Simulation summary

trirutile-type NiTa₂O₆(001) surface, 4.5 Å film | HSE06 | E_vac − E_CBM: 6.37 eV
Y₂ZnIn (P4/mmm, no. 123) | HSE06 (remark: doubtful: it includes the strain energy of another functional's geometry) | formation enthalpy: -0.52 eV atom⁻¹
Heusler NdCu₂In | r²SCAN | net magnetization: 0.87 μB per atom
haydeeite (MgH₆Cu₃O₆Cl₂), neutral interstitial Cl (Clᵢ), 36-atom cell | PBEsol | net magnetic moment of the simulation cell (spin only): 5 μB | maximum site-projected spin moment: 0.514 μB
FrCdI3 (C2/m) | HSE06 | calculated band gap: 3.85 eV
Ta₃Mo₅ (Im3̄m, no. 229) | rev-vdW-DF2 | D(E) averaged from about 0.4 eV below to about 0.4 eV above E_F: 0.596 states/eV per atom
ordered K₀.₈Na₀.₂At(112̄0) surface (R3̄m, no. 166), 7.5 Å film | HSE06 | calculated band gap: 3.43 eV
Fr₂LiYAt₆ (I4/mmm, no. 139), substitutional Te impurity at the At site (Te_At), 1 in 18 | r2SCAN+D3(BJ) | net magnetic moment of the simulation cell (spin only): 1 μB | maximum site-projected spin moment: 0.462 μB
Ba₂Pd₄AuSn₃ (P4̄m2, no. 115) | optB86b-vdW (remark: doubtful: it includes the strain energy of another functional's geometry) | formation enthalpy: -0.68 eV atom⁻¹
TiMoVO6 (P42nm), (100) surface, 7.0 Å film | HISS (remark: doubtful: this k-mesh is coarse for a metal) | IP: 7.10 eV
Rb₂GeClBr₃(100) surface (Immm, no. 71), 10.3 Å film | r²SCAN | E_vac − E_CBM: 3.11 eV
Sr₂TaO₄(100) surface (I4/mmm, no. 139), 10.0 Å film | r²SCAN | surface energy: 1.04 J/m^2
CsRbSb₂S₄(100) surface (C2, no. 5), 19.7 Å film | HSE06 | calculated band gap: 2.57 eV
TaW₃Al₁₂ (Immm, no. 71) | vdW-DF3-opt1 (remark: doubtful: it includes the strain energy of another functional's geometry) | formation enthalpy: -0.15 eV atom⁻¹
CdZnS2 (I-4m2) | HSE06 | a: 8.005 Å | c lattice constant: 11.32 Å
NbTi₂SiC₄(112̄0) surface (P3m1, no. 156), 4.9 Å film | PBEsol | surface energy: 2.06 J/m^2
Hf₂Sn₂S₇Se (Pm, no. 6), substitutional Bi impurity at the Sn site (Bi_Sn) (next to 4 S and 2 Se), 1 in 4 | PBEsol (remark: doubtful: it includes the strain energy of another functional's geometry) | substitution energy: 0.54 eV
Mg2ZnSSe2 (Cmc21) | HSE06 | formation enthalpy: -1.27 eV atom⁻¹
Sc₂Rh₃Ga(101̄0) surface (P3̄m1, no. 164), 11.4 Å film | vdW-DF2 (remark: doubtful: it includes the strain energy of another functional's geometry) | surface energy: 1.50 J/m^2
GdLa₂O₃, slab model of the (101̄0) surface, about 9 Å thick (on the ordered crystal's own axes), with Y for the outermost La | PBEsol | calculated band gap: 0.00 eV
AgSb₂F₁₂ (P1̄, no. 2), atomically thin sheet, 2 layers | r2SCAN+D3(BJ) | work function Φ: 9.88 eV
CaCu₇O₁₂ (Im3̄, no. 204), neutral Cu vacancy (V_Cu) (6-fold site), 40-atom cell, from the pure elements | SOGGA (remark: doubtful: it includes the strain energy of another functional's geometry) | defect formation energy: 4.19 eV
CaZrP₂ (R3̄m, no. 166), substitutional Ti impurity at the Zr site (Ti_Zr), 1 in 7 | PBEsol | D(E) averaged from about 0.4 eV below to about 0.4 eV above E_F: 0.200 states/eV per atom
La2Pd6B (R-3m), (0001) surface, 5.1 Å film | HSE06 | work function Φ: 3.48 eV
Pt₂Ni₂Cu₂Al₉ (P3m1, no. 156), neutral interstitial Ni (Niᵢ), 45-atom cell, from the pure elements | SevenNet-0 (machine-learned potential) | defect formation energy: -0.73 eV
CuZnBi (F4̄3m, no. 216), neutral Zn antisite on the Bi site (Zn_Bi), 24-atom cell | PBEsol | D(E) averaged from about 0.4 eV below to about 0.4 eV above E_F: 0.343 states/eV per atom
NaMoF₆(001) surface (Fm3̄m, no. 225), 8.4 Å film | HSE03 (remark: doubtful: this k-mesh is coarse for a metal) | IP: 7.17 eV
HfMoGe(001) surface (Pnma, no. 62), 16.5 Å film | r2SCAN+D3(BJ) | surface energy: 2.67 J/m^2
FeSn2 (I4/mcm), Ti substituting for Fe, 12.5% Ti | PBEsol+DMFT (remark: not the ground state) | long-time d-shell moment in the paramagnet (maximum over sites): 1.623 μB | max. instantaneous d moment: 2.174 μB
Ru4Co, (0001) film, about 11 Å thick ({111} on the underlying cubic axes), with Cu for the outermost Ru | MS-B86bl (remark: doubtful) | work function Φ: 4.67 eV
K₂Mo₃As₃ (P6̄m2, no. 187), neutral H interstitial (Hᵢ), 32-atom cell, from the pure elements | PBEsol | defect formation energy: -0.78 eV
Ti₂V₃C₄(001) surface (C2/m, no. 12), 6.3 Å film | PBEsol | surface energy: 2.48 J/m^2